First-principles data

DFT (PBEsol) gives monoclinic Sr₂MgZr₃N₆ (C2/m) a bulk modulus of 166 GPa.
SevenNet-0 (machine-learned potential) predicts that orthorhombic NbW₃ (Immm) has a bulk modulus of 296 GPa.
HSE12s predicts that monoclinic K₄H₄TeSSe₂ (Cm) has a bulk modulus of 12 GPa.
PET-OMAD-S (machine-learned potential) gives PtAgZn6 (P-6m2) a bulk modulus of 127 GPa.
DFT (PBEsol) predicts that tetragonal Pd₈Al (I4/mmm) has a bulk modulus of 200 GPa.
PET-OMat-S (machine-learned potential) predicts that tetragonal Al₂Se₂Te (I4₁md) has a bulk modulus of 22 GPa.
DFT (PBEsol) gives orthorhombic Ba₂Cd₂Au₄LiZn (C222) a bulk modulus of 56 GPa.
HSE06 hybrid DFT gives Sc2PtAg (P4/mmm) a bulk modulus of 104 GPa.
PET-OMat-S (machine-learned potential) predicts that monoclinic FeCo₄Pd (P2/m) has a bulk modulus of 120 GPa.
DFT (PBEsol) gives cubic ScMoV₄ (F4̄3m) a bulk modulus of 170 GPa.
SevenNet-l3i5+D3(BJ) (machine-learned potential) gives Ga2SnSi3O11 (P1) a bulk modulus of 47 GPa.
DFT (PBEsol) gives Be2LiGaSe4 (I-42m) a bulk modulus of 60 GPa.